Simulation summary

Ni4Pd (space group Immm) / r2SCAN meta-GGA / energy of formation: 0.04 eV/atom
Eu2H2BrCl (space group P4mm) / r2SCAN meta-GGA / energy of formation: -1.66 eV/atom
Nb6SnSb (space group Pm-3) / r2SCAN meta-GGA / mean Bader charge (Nb): 0.35 e / mean Bader charge (Sn): -0.98 e / mean Bader charge (Sb): -1.14 e
Tl2CdGeTe4 (space group I-42m) / r2SCAN+rVV10 / band centre from the valence band top (filled shells, Ge 4s): -9.30 eV / electrons per atom (filled shells, Ge 4p): 2.5 / electrons per atom (filled shells, Te 5s): 1.8 / band centre from the valence band top (filled shells, Te 5s): -10.84 eV / electrons per atom (filled shells, Te 5p): 4.4 / band centre from the valence band top (filled shells, Te 5p): -2.22 eV
C8H16Br4S4Sn (space group Cmcm) / r2SCAN+rVV10 / elastic constant (C44): 8.2 GPa / elastic constant (C55): 13.3 GPa / elastic constant (C66): 7.0 GPa
La2SiO5 (space group P21/c) / r2SCAN meta-GGA / mean electron mass: 24.00 m_e
AgSbSe2 (space group C2/c) / r2SCAN+rVV10 / volume: 24.7 Å³/atom
Mg2Pd6Ag (space group P42/mnm) / r2SCAN meta-GGA / mean interband ε2 from 800 to 2500 nm: 46